DFT results

| crystal | symmetry | case | theory | remark | result |
|---|---|---|---|---|---|
| IrLu2La4Te2 | Amm2 | - | DFT (r2SCAN) | - | D(E) averaged from about 0.4 eV below to about 0.4 eV above EF 0.886 states/eV per atom; highest Γ-point phonon frequency of the simulation cell 147.3 cm⁻¹ |
| Li2HfCl6 | R-3 | sheet, 3 layers | vdW-DF2 | - | ionization potential 8.46 eV |
| CuNi4Ti | F-43m | Hf atom occupying a Ti lattice site (Hf_{Ti}), 1/4 substitution | optB86b-vdW | - | D(E) averaged from about 0.4 eV below to about 0.4 eV above EF 0.738 states/eV per atom |
| In5NP2Sb2(11-20) slab | R3m | thickness t = 4.2 Å | DFT (PBEsol) | - | electron affinity χ 3.76 eV |
| NiPd3Fe2 | C2/m | - | hybrid DFT (HSE06) | - | net spin moment 1.47 Bohr magnetons per atom |
| AgCaSr(0 0 1) slab | C2/m | thickness t = 14.5 Å | DFT (PBEsol) | - | E_surf 0.58 J m-2 |
| Zn2AuY3(1 1 0) slab | P4/mmm | thickness t = 5.0 Å | DFT (PBEsol) | - | D(E) averaged from about 0.2 eV below to about 0.2 eV above EF 1.299 states/eV per atom |
| In3S4 | P-1 | - | DFT (PBEsol) | - | D(E) averaged from about 0.4 eV below to about 0.4 eV above EF 0.203 states/eV per atom |
| cubic BiAuCa(1 1 0) slab | - | thickness t = 19.4 Å | hybrid DFT (HSE06) | doubtful: it includes the strain energy of another functional's geometry | E_surf 0.66 J m-2 |
| Hg4SeTe3 | P-4m2 | Sb substituting for Se, 1 in 4 | DFT (r2SCAN) | doubtful | net spin magnetic moment per cell 0.492 μB; largest single-site spin moment (m_max) 0.055 μB |
| AgTeI | C2/m | - | DFT (PBEsol) | - | lattice constant a 12.87 angstrom; unit cell dimension b 4.198 angstrom; c 8.073 angstrom; ρ_calc 6.532 g/cm^3; mean nearest-neighbour distance 2.715 angstrom; angle between the a and c axes of the conventional cell 122.3 degrees |
| ordered Cd0.8Zn0.2Te | I-4 | - | DFT (PBEsol) | - | lattice constant a 10.12 angstrom; c 6.407 angstrom |
| MoMg3N3(0 0 1) slab | Cmcm | thickness t = 4.4 Å | hybrid DFT (HSE06) | doubtful: it includes the strain energy of another functional's geometry | E_surf 0.93 J m-2 |
| Ga2Ge2O7(0 1 0) slab | C2/m | thickness t = 4.3 Å | HSE12 | - | electron affinity χ 3.73 eV |
| ordered Cd0.125Hg0.5Zn0.375Te | Cmm2 | neutral native Hg interstitial (Hg_{i}), 32-atom simulation cell, with respect to the elemental phases | hybrid DFT (HSE06) | doubtful: it includes the strain energy of another functional's geometry | formation enthalpy 1.89 eV |
| Cd2OS | P3m1 | neutral O vacancy, 36-atom cell, from the pure elements | hybrid DFT (HSE06) | doubtful: it includes the strain energy of another functional's geometry | formation enthalpy 2.48 eV |
| TaCrCa2O6 | C2/m | - | PBEsol+DMFT | not the ground state | max. long-lived d moment (PM state) 2.891 μB; maximum equal-time d-shell moment 3.039 μB |
| CaSr5O6 | C2/m | - | DFT (PBEsol) | without LO-TO splitting | highest-frequency Γ mode without LO–TO splitting 434 cm⁻¹ |
| Rb2GeBr2I2(1 0 0) slab | I4/mmm | thickness t = 13.6 Å | DFT (PBEsol) | - | electron affinity χ 3.62 eV |
| LaTa2Si2C | P4/mmm | - | LAK | - | D(E) averaged from about 0.4 eV below to about 0.4 eV above EF 0.492 states/eV per atom |
| AuMgBa(10-10) slab | P-62m | thickness t = 14.0 Å | DFT (PBEsol) | - | E_surf 0.63 J m-2 |
| Al4GaNAs4 | Cm | Si atom occupying an As lattice site (Si_{As}) (site 1 of 4), 1/20 substitution | DFT (PBEsol) | - | theoretical energy of the lowest unoccupied state relative to the highest occupied state 0.000 eV |
| TlYSeTe | P-6m2 | neutral native Se interstitial (Se_{i}), cell size N_atoms = 32 | GW (G0W0@r2SCAN) | - | theoretical largest energy gap near the Fermi level 1.536 eV; theoretical energy of the lowest unoccupied state relative to the highest occupied state 1.536 eV |
| AlGaPt2Sr | I-4m2 | - | MACE-MPA-0 (machine-learned potential) | - | elastic stiffness coefficient c44 35.30 GPa; Hill-averaged Poisson ratio 0.354; longitudinal wave speed cL in a polycrystal 3.521 km s⁻¹; polycrystalline transverse sound velocity 1.675 km s⁻¹; Debye characteristic temperature from elastic data 205.4 K |
| Be2MgP2 | P-3m1 | neutral vacancy on the P sublattice (V_{P}), 45-atom simulation cell, with respect to the elemental phases | PET-OMat-S+D3(BJ) (machine-learned potential) | - | formation enthalpy 3.39 eV |
| ordered Sr0.5Ca0.5Ag(1 1 0) slab | P4/mmm | thickness t = 8.0 Å | DFT (r2SCAN) | - | E_surf 0.61 J m-2 |
| ordered Mg0.4Cd0.6S | R3m | Cu atom occupying a Mg lattice site (Cu_{Mg}) (site 1 of 2), 1/8 substitution | hybrid DFT (HSE06) | - | theoretical largest energy gap near the Fermi level 1.388 eV; theoretical energy of the lowest unoccupied state relative to the highest occupied state 1.116 eV; net spin magnetic moment per cell 1 μB; largest single-site spin moment (m_max) 0.581 μB |
| CuO | P42/mmc | Ag atom occupying a Cu lattice site (Ag_{Cu}), 1/16 substitution | r2SCAN+rVV10 | doubtful: it includes the strain energy of another functional's geometry | energy of substitution 1.09 eV |
| Ge2C(1 0 0) slab | I-4m2 | thickness t = 3.5 Å | DFT (r2SCAN) | - | E_surf 1.14 J m-2 |
| ordered In0.4Al0.6N | I-4m2 | O atom occupying a N lattice site (O_{N}) (site 3 of 3), 1/25 substitution | DFT (r2SCAN) | - | lattice constant a 3.253 angstrom; c 23.32 angstrom; mean distance between the dopant and its 4 nearest neighbours 2.081 angstrom; change in cell volume per atom 0.434 % |
| W4MoS7Se3 | Cm | neutral W vacancy (site 2 of 4), 30-atom cell | r2SCAN+rVV10 | doubtful: the moment doesn't fit the electron count, so bands are partly filled on this k-mesh | net spin magnetic moment per cell 0.667 μB; largest single-site spin moment (m_max) 0.095 μB |
| fergusonite YNbO4 | C2/c | Mn substituting for Y, 1 in 4 | DFT (PBEsol) | - | net spin magnetic moment per cell 4 μB; largest single-site spin moment (m_max) 3.283 μB |